According to DFT-LDA, PtSSe on ZrS2 with the Se plane at the interface (Se-Pt-S upward), sliding from AbC AcB to AbC BaC stacking (atomic planes listed from the bottom, A/B/C for anions, layers strained to share one in-plane unit cell) (remark: not checked against measurements; the LDA lacks long-range dispersion) has an interlayer binding energy (in AbC AcB stacking) of 13.13 meV/Å².

According to PBEsol ΔSCF on r²SCAN+rVV10 geometries, a surface Si atom (bonded to 3 Co and 3 Si, and to B of the adsorbate; level with the adsorbate-free surface's top heavy atom) beside intact adsorbed BH3 on clean CoSi2(111) surface with Si–Co–Si trilayer termination (surface coverage 0.91 nm⁻²) (remark: its lab check passed, but had no case like this) has a core-level Si 2p3/2 binding energy (from the Fermi level, calibrated to one measured line) of 98.81 eV and a core-level Si 2p3/2 binding-energy shift (relative to the substrate's own line) of -0.76 eV.

According to r²SCAN+rVV10//rev-vdW-DF2, the dissociation of adsorbed AlH(CH3)2 into adsorbed Al(CH3)2 and H on Al/Sc-terminated Al3Sc(111) with 8.6 preadsorbed Cl atoms per nm² (surface cell area 1.16 nm²) (remark: the same calculation in rev-vdW-DF2 missed its lab check on clean surfaces' barriers; the layer rearranges into a higher form than its reference, and a lower one may exist; the saddle has no imaginary mode on a rigid slab) has a reverse activation barrier from the separately adsorbed products of 0.38 eV.

According to rev-vdW-DF2, an ordered monolayer of the phosphonic acid C11H25O3P (R-PO(OH)2 → RPO3H* + H*, R = undecyl, H* on a surface anion) on rutile SnO2, clean (110) surface (remark: this kind of calculation missed its lab check; sensitive to the slab's thickness; at one density or more, not every molecule is bonded to the surface; at one density or more, a proton has passed between the heads, so the equation gives their average form; at one density or more, protons moved, so the layer isn't quite the equation's product) has a packing density with the lowest energy per molecule (out of 2.33, 3.11 and 4.66) of 2.33 molecules/nm².

At the r²SCAN+rVV10 level, an individual Cl atom on the (100) surface of Ni (remark: this method missed its lab check on barriers) shows a hopping diffusion barrier in the easiest direction of 0.297 eV.

At the r2SCAN meta-GGA level, the C_i defect in monoclinic ZrO2 (P21/c) (total spin moment of 0 μB in the +4 charge state and 1 μB in the +3 charge state, with a metastable structure in the +4 charge state) (remark: one charge is never the lowest (negative U); such values missed their lab check) shows a relaxation energy (charge +4, from the geometry of charge +3) of 2.03 eV, a Huang Rhys factor (charge +4, from the geometry of charge +3) of 42, an effective phonon energy (charge +4, along the +4/+3 configuration coordinate) of 45 meV, a relaxation energy (charge +3, from the geometry of charge +4) of 1.63 eV, a Huang Rhys factor (charge +3, from the geometry of charge +4) of 29 and an effective phonon energy (charge +3, along the +4/+3 configuration coordinate) of 52 meV.

At the r²SCAN on HSE06 geometries level, the S_O-N_O complex in monoclinic Ga2O3 (charge 0, spin 1/2, on the O site with 3 Ga at a mean 1.91 Å and the O site with 3 Ga at a mean 1.87 Å, about C1 symmetry, nucleus: Ga with 4 O at 1.83 to 1.86 Å, 3.29 Å from the atom with the most spin) (remark: this charge is never the stable one; the isotropic part lacks core polarization; in a test radical the isotropic part was over 25% off the all-electron value) shows an isotropic ⁶⁹Ga hyperfine coupling a of -9.89 MHz and an axial ⁶⁹Ga hyperfine coupling b (A∥ = a + 2b) of 0.43 MHz.

According to HSE06 hybrid DFT, a vanadium atom occupying a Hf lattice site in zircon-type HfSiO4 (charge -2, spin 3/2, about C2v symmetry, nucleus: V with 6 O at 2.12 to 2.22 Å, part of the defect and with the most spin) (remark: not checked against measurements) has a quadrupole coupling eQVzz/h of ⁵¹V of 2.67 MHz and a field-gradient asymmetry η of 0.26.

At the r²SCAN+rVV10 level, aniline adsorbed on chlorinated α-Al2O3(0001), with 5.1 terminal Cl and 5.1 bridging OH per nm² (molecularly adsorbed at 0.73 per nm²) (remark: distant slab atoms move, so it may depend on the cell's size; at best metastable, as a reacted form is lower in r2SCAN+rVV10) shows a net Bader charge on the adsorbate of 0.02 e and a vacuum level shift on adsorption of -0.95 eV.

At the one-shot HSE06 on r²SCAN+rVV10 orbitals and geometries level, a free-standing ZrO2 slab (parent phase: tetragonal P42/nmc, orientation: (101), cation layers: 6) (indexed on a 3.6 × 3.6 × 5.2 Å cell, with 2 H2O taken up on each face, doped with 1 Ge for Zr per 45 Å² cell, dopants in the outermost cation layer) (remark: not checked against measurements; sensitive to the arrangement of H; the k-mesh can miss a band edge) shows an ionisation energy (face near the dopants) of 7.98 eV, an ionisation energy (far face) of 7.64 eV, an electron affinity (face near the dopants) of 2.11 eV, an electron affinity (far face) of 1.77 eV and a theoretical band gap (counting any surface states) of 5.87 eV.

At the HSE06 hybrid DFT level, the O_i-Sn_In complex in bixbyite In2O3 (Ia-3) (most stable configuration of each charge state) (remark: not checked against measurements) shows a change in formation energy at a hydrostatic volume change of -1.5% (charge +1, Fermi level at the valence band top) of 108 meV, a change in formation energy at a hydrostatic volume change of +1.5% (charge +1, Fermi level at the valence band top) of -104 meV, a change in formation energy at -2% biaxial strain in the (001) plane in the most favourable orientation (charge +1, Fermi level at the valence band top) of 126 meV, a change in formation energy at +2% biaxial strain in the (001) plane in the most favourable orientation (charge +1, Fermi level at the valence band top) of -155 meV, a change in formation energy at -1% strain under uniaxial stress along [110] in the most favourable orientation (charge +1, Fermi level at the valence band top) of -10 meV and a change in formation energy at +1% strain under uniaxial stress along [110] in the most favourable orientation (charge +1, Fermi level at the valence band top) of -77 meV.

At the rev-vdW-DF2 level, solid Os(C16H20) (C16H20 has SMILES CC(C)(c1ccc[cH-]1)C(C)(C)c1ccc[cH-]1) (P21/c molecular solid, 12 f.u. in each primitive cell, hypothetical packing borrowed from the analogous ruthenium compound) shows a mean Os-C bond length of 2.185 Å, a shortest intermolecular C-H contact of 2.60 Å, a shortest intermolecular H-H contact of 2.08 Å, a shortest intermolecular C-C contact of 3.33 Å and a shortest intermolecular Os-C contact of 4.09 Å.

According to ωB97M-V/SMD//B3LYP-D4, the aqueous oxidation of the Si-Si bond of SiH(SiH3)F-SiH3 (a cluster model of silicon) by H2O2 with F⁻ (3 further explicit waters, etchant at 1 mol/L, its parts already together, multistep oxidation) (remark: this method missed its lab check) has a Gibbs energy barrier at 25 °C (largest rise from the reactants or any minimum reached first, even off the path) of 53.2 kJ/mol and a log10 of the Eyring rate per bond in s⁻¹ (25 °C, 1 mol/L of preassociated etchant) of 3.5.

According to HSE06 hybrid DFT, an O vacancy holding one H (charge 0; as H on metal; the missing O was bonded to 1 Ga and 2 Zn; nearest metals Ga at 1.9 Å, Zn at 1.9 Å, Zn at 2.2 Å, Zn at 3.4 Å and Ga at 3.8 Å) in amorphous InGaZnO4 (a-InGaZnO4) (remark: not checked against measurements; a learned potential made the glass; it may ionize in a larger cell) has an energy relative to the mean of the two neighbouring charge states (positive if this form is never stable) of 1.03 eV.

At the r²SCAN+rVV10 on r²SCAN geometries level, the recoil ejection of SiF from the surface of (111)-oriented Si slab terminated with one Cl per top atom and then given 5.2 F-for-Cl substitutions per nm² (whole SiF group kicked along the outward surface normal, 3 Si–Si bonds to the surface, group's Si atom 2.06 Å below the topmost atom, 1.15 nm² cell, 0 K) (remark: the same calculation in r2SCAN missed its lab check on differences between elements' cohesive energies) shows a frozen-atom removal energy (to take neutral SiF far away with every atom frozen) of 6.33 eV.

According to harmonic transition-state theory on r²SCAN+rVV10//rev-vdW-DF2, the surface step NO_ads → N_ads + O_ads on D0_23-ZrAl3(110) (Al-terminated) (remark: the same calculation in rev-vdW-DF2 missed its lab check on barriers) has a log10 of the forward rate constant in s⁻¹ (200 °C) of 11.2, a log10 of the forward rate constant in s⁻¹ (300 °C) of 11.6, a log10 of the forward rate constant in s⁻¹ (400 °C) of 11.8 and a log10 of the backward rate constant in s⁻¹ (300 °C, per site at unit coverages) of -21.2.